Calculated properties

With r2SCAN+rVV10, we obtain for the cubic CaS(100)/rhombohedral KHoS2(0001) interface a work of separation per unit area of 0.198 J/m^2, a shortest interatomic distance across the interface of 3.14 angstrom and an interface dipole of 0.375 eV.